Computed values

compound, case, theory, remark, distance from O to the nearest surface Ta atom [Å], distance from O to the farthest surface Ta atom bonded to it [Å], vertical offset Δz from the highest non-H atom of the pre-adsorption surface [Å]
"bare θ-TaN(0001), ending in Ta", "O atom (bonded to 3 Ta of the surface; one of 2 alike) of reacted MoO2Cl2 (split into ClMo (on Ta), 2 × O (on Ta) and Cl (on Ta)), at a coverage of 1.12/nm²", r²SCAN+rVV10, "the surface is metastable, as it has a lower form; other products may be lower", 2.04, 2.08, 1.2